Mg on Si's site next to N on O's site in alpha-quartz SiO2 (space group P3221) (charge -1, spin 1, about C1 symmetry, nucleus: O with 2 Si at 1.60 to 1.62 Å, 2.69 Å from the atom with the most spin) was studied in DD-PBE0 on HSE06 geometries, where its Fermi contact hyperfine coupling a_iso of ¹⁷O equals -1.78 MHz, its ¹⁷O anisotropic hfi parameter (A∥ − a)/2 equals -2.49 MHz, its oxygen-17 quadrupole coupling constant (QCC) equals -5.31 MHz and its ∫(ρ↑ − ρ↓) dV over the atom's Voronoi cell equals 0.028 electrons. Within r2SCAN on HSE06 geometries, the N_O–N_O center in monoclinic HfO2 (space group P2_1/c) (charge -1, spin 1/2, on the O site with 4 Hf at a mean 2.20 Å and the O site with 4 Hf at a mean 2.20 Å, about Ci symmetry, nucleus: O with 3 Hf at 2.04 to 2.15 Å, 2.97 Å from the atom with the most spin, mean of 2 alike) (remark: this charge is never the stable one; in a test radical the isotropic part was over 25% off the all-electron value) is found to have a Fermi contact hyperfine coupling a_iso of ¹⁷O of -3.18 MHz and a ¹⁷O anisotropic hfi parameter (A∥ − a)/2 of -2.43 MHz. Within PBEsol on HSE06 geometries, Fe_i in corundum (Al2O3) (charge +3, spin 1/2, about Ci symmetry, nucleus: O with 1 Fe at 1.88 Å and 4 Al at 1.91 to 2.15 Å, 1.88 Å from the atom with the most spin, mean of 2 alike) is found to have a Fermi contact hyperfine coupling a_iso of ¹⁷O of -0.12 MHz, a ¹⁷O anisotropic hfi parameter (A∥ − a)/2 of -4.32 MHz, an oxygen-17 quadrupole coupling constant (QCC) of -3.11 MHz and a ∫(ρ↑ − ρ↓) dV over the atom's Voronoi cell of 0.013 electrons.